Calculated properties

At the r2SCAN level, CoNi (Pm-3m) shows a net moment of 1.28 μB/atom. Experimentally, CoNi (Fm-3m) has a saturation moment per atom of 1.2 μB (extrapolated to 0 K and infinite field, magnetic induction). At the PBEsol level, O3TiV (R3c, #161) (in the unit cell of CrVO3) shows a net moment of 0.26 μB/atom.